* monoclinic C$_4$S$_6$ [P2$_1$/c, no. 14]: rVV10 computed direct band gap 1.534 eV